{"formula": "Ag2Al3La", "sg": "P6/mmm, no. 191", "xc": "r2SCAN", "theoretical band gap [eV]": 0.00}
{"formula": "LuSBr", "sg": "Pmmn", "xc": "GW (G0W0@r2SCAN)", "theoretical band gap [eV]": 4.62}
{"formula": "K2MgSe4Zn2", "sg": "C2/m, no. 12", "xc": "r2SCAN+rVV10", "theoretical band gap [eV]": 2.49}
{"formula": "Au6In2Pd", "sg": "C2/m, no. 12", "xc": "r2SCAN", "theoretical band gap [eV]": 0.00}
{"formula": "As2Bi2Sr", "sg": "R-3m, no. 166", "xc": "HSE06", "theoretical band gap [eV]": 0.00}
{"formula": "NPtSr", "sg": "P42/mmc, no. 131", "xc": "r2SCAN", "theoretical band gap [eV]": 0.00}
{"formula": "IrTe2Y3", "sg": "Immm, no. 71", "xc": "HSE06", "theoretical band gap [eV]": 0.00}
{"formula": "Rb3Na2CuP2", "sg": "P63/mmc", "xc": "HSE06", "theoretical band gap [eV]": 1.07}
{"formula": "O6RuSbTl", "sg": "P312, no. 149", "xc": "HSE06", "theoretical band gap [eV]": 0.70}
{"formula": "Ag3Ca2O6Ta", "sg": "C2/m, no. 12", "xc": "HSE06", "theoretical band gap [eV]": 3.23}
{"formula": "LiH4IO6·H2O", "sg": "P-1, no. 2", "xc": "HSE06", "theoretical band gap [eV]": 4.70}
{"formula": "ordered CdSe0.5S0.5", "sg": "P3m1, no. 156", "xc": "HSE06", "theoretical band gap [eV]": 1.73}
{"formula": "AgMgO4P", "sg": "P-1, no. 2", "xc": "r2SCAN", "theoretical band gap [eV]": 2.37}
{"formula": "AgAlY", "sg": "Imm2, no. 44", "xc": "r2SCAN", "theoretical band gap [eV]": 0.00}
{"formula": "Ni5Si2", "sg": "C2/c", "xc": "r2SCAN", "theoretical band gap [eV]": 0.00}
{"formula": "F7Fr2KMn2", "sg": "I4/mmm, no. 139", "xc": "HSE06", "theoretical band gap [eV]": 4.69}
{"formula": "TlYBr4", "sg": "C2/m", "xc": "r2SCAN+rVV10", "theoretical band gap [eV]": 2.95}
{"formula": "GeNTe", "sg": "Cm, no. 8", "xc": "HSE06", "theoretical band gap [eV]": 1.59}
{"formula": "DyMgRbTe3", "sg": "Cmcm, no. 63", "xc": "HSE06", "remark": "4f levels left out", "theoretical band gap [eV]": 2.34}
{"formula": "Li2MgS4Si", "sg": "Pmn21, no. 31", "xc": "HSE06", "theoretical band gap [eV]": 4.49}
{"formula": "CdGeNa2Se4", "sg": "C2, no. 5", "xc": "r2SCAN+rVV10", "theoretical band gap [eV]": 1.94}
{"formula": "Ag5La4Pt2", "sg": "P2/m, no. 10", "xc": "r2SCAN", "theoretical band gap [eV]": 0.00}
{"formula": "CoNiSnZr", "sg": "F-43m, no. 216", "xc": "r2SCAN", "theoretical band gap [eV]": 0.00}
{"formula": "C8H8Br2", "sg": "P21/c, no. 14", "xc": "r2SCAN+rVV10", "theoretical band gap [eV]": 3.23}
{"formula": "BaKO8Ru2", "sg": "C2/m, no. 12", "xc": "HSE06", "theoretical band gap [eV]": 0.00}
{"formula": "BiLa2Pt4Sb3", "sg": "P-4m2, no. 115", "xc": "HSE06", "theoretical band gap [eV]": 0.00}
{"formula": "Ge2PdSnSr", "sg": "I4mm, no. 107", "xc": "HSE06", "theoretical band gap [eV]": 0.00}
{"formula": "BaGaN", "sg": "Cmcm, no. 63", "xc": "HSE06", "theoretical band gap [eV]": 0.00}
{"formula": "C12H8CdI2N4O", "sg": "P21, no. 4", "xc": "r2SCAN+rVV10", "theoretical band gap [eV]": 2.14}
{"formula": "Br2Cl5Ge2Tl3", "sg": "I4/mmm, no. 139", "xc": "r2SCAN+rVV10", "theoretical band gap [eV]": 1.31}
{"formula": "HfSnSe4", "sg": "P2/m", "xc": "HSE06", "theoretical band gap [eV]": 0.08}
{"formula": "Au6Ca2Si", "sg": "Fm-3m, no. 225", "xc": "HSE06", "theoretical band gap [eV]": 0.00}